Calculated properties

Compound; Symmetry; System; Method; Remark; Result
hexagonal LiGeSb; P6_3mc, no. 186; -; r2SCAN; -; N(E) within ~0.2 eV of EF 0.108 states/eV per atom
cubic Mg3Ca; Fm-3m, no. 225; constrained to the Mg3La lattice; MS-B86bl; doubtful: the k-mesh, or the interpolation on it, may be too coarse; "N(E) within ~0.2 eV of EF 0.561 states/eV per atom; ⟨vF⟩ 6.669 10⁵ m/s"